DFT results

Q: What does DFT (r2SCAN) give for interstitial O at the Σ9 (114)[1-10] symmetric tilt grain boundary in bcc W (one O atom per 0.21 nm² of boundary, pulled along its normal at 0 K with the lateral lattice held, 34-site bicrystal 4.5 Å across at its narrowest with boundaries 13 Å apart) (remark: a rearranged structure's, as its atoms slid first)?
A: The mean lateral stress (at the highest normal stress, tension positive) is 14.9 GPa and the shear stress on the boundary plane (at the highest normal stress) is 0.0 GPa.

Task: estimate the DFT (r2SCAN) result for the substitutionally Pb-doped Σ5 (210)[001] symmetric tilt GB in fcc Al (uniaxial tensile strain along the GB normal at 0 K with fixed transverse dimensions, one lead atom per 0.18 nm² of GB, bicrystal of 32 sites, 4.0 Å wide at its narrowest, 15 Å between GBs).
Answer: mean lateral stress (at the highest normal stress, tension positive) 2.9 GPa and shear stress on the boundary plane (at the highest normal stress) 0.0 GPa

Task: estimate the DFT (r2SCAN) result for the B interstitial at the Σ9 [1-10](114) symmetrical tilt boundary in bcc Mo (uniaxial tensile strain along the GB normal at 0 K with fixed transverse dimensions, one boron atom per 0.21 nm² of GB, bicrystal of 36 sites, 4.5 Å wide at its narrowest, 14 Å between GBs).
Answer: mean lateral stress (at the highest normal stress, tension positive) 24.2 GPa and shear stress on the boundary plane (at the highest normal stress) 0.0 GPa

Q: What does DFT (r2SCAN) give for the Σ9 (221)[1-10] symmetric tilt grain boundary in CsCl-type NiAl (tension normal to the boundary at 0 K, lateral lattice fixed, 56-site bicrystal, minimum width 4.0 Å, boundary spacing 14 Å, 450 eV cutoff) (remark: a lower structure of the boundary may exist)?
A: The mean lateral stress (at the highest normal stress, tension positive) is 14.4 GPa and the shear stress on the boundary plane (at the highest normal stress) is 0.0 GPa.

Q: What does DFT (r2SCAN) give for the Σ5 (210)[001] symmetric tilt grain boundary in fcc Ir (tension normal to the boundary at 0 K, lateral lattice fixed, 30-site bicrystal, minimum width 3.9 Å, boundary spacing 13 Å, 450 eV cutoff) (remark: a rearranged structure's, as it gave way in part first, so it may depend much on the loading steps)?
A: The mean lateral stress (at the highest normal stress, tension positive) is 15.8 GPa and the shear stress on the boundary plane (at the highest normal stress) is 0.0 GPa.

Task: estimate the DFT (r2SCAN) result for a perfect crystal of CsCl-type IrAl (pulled normal to (111) at 0 K with the lateral lattice held and no shear, in its smallest cell, which allows no slip).
Answer: mean lateral stress (at the highest normal stress, tension positive) 24.0 GPa